formula & symmetry & system & theory & remark & result \\
\hline
strontium zirconium oxide (Sr₂Zr₃O₈) & #12 & - & HISS & - & calculated electronic band gap 6.4 eV \\
C1 Ge3 Si2 Sn2 & #35 & neutral Ge vacancy (V_{Ge}) (next to 3 Si and 1 Sn), 32-site supercell, all Δμ = 0 relative to the elemental phases & PET-OMAD-S (machine-learned potential) & - & E_form 2.3 eV \\
HfMoSb & I4/mmm & neutral Hf-on-Mo antisite, 30-atom cell, from the pure elements & PET-OMat-S (machine-learned potential) & - & E_form 0.3 eV \\
Cu4 Hg2 I1 Sn2 Te7 & #1 & middle pair & HSE & - & calculated largest spacing between adjacent energy levels near the Fermi level 0.387 eV; calculated energy of the lowest unoccupied state relative to the highest occupied state 0.387 eV \\
Ca6PdAu5 & Cmmm & - & r²SCAN & - & mean atomic volume 23 Å³ per atom \\
Zr₂Rh₂Au intermetallic & #127 & (100) face, 7.3 Å thick film & r²SCAN & doubtful: the cells may differ in a second way, such as a distortion that only some of them made, so their differences needn't come from the stated change & vacuum work function 3.8 eV \\
Y₂Au intermetallic & #62 & - & PET-OMAD-S (machine-learned potential) & - & formation energy from the elements -0.7 eV/atom \\
Mg4Pd3Au & R-3m & (11-20) surface, 11.2 Å film & r²SCAN+D3(BJ)-ATM & - & vacuum work function 4.1 eV \\